Calculated properties

RPBE//r2SCAN+rVV10 run on hydroxylated (101) surface of α-cristobalite SiO₂, 4.9 OH nm⁻², all single silanols, reaction O-VO(OiPr)2* → O-VO(OH)(OiPr)* + MeCH=CH2 (alkene elimination; following O-H* + VO(OiPr)3 → O-VO(OiPr)2* + iPrOH; the grafted V is bonded to one O of the surface), 1.63 nm² cell (remark: not checked against measurements) finished: Ea = 1.96 eV, Ea,rev (from adsorbed products) = 1.39 eV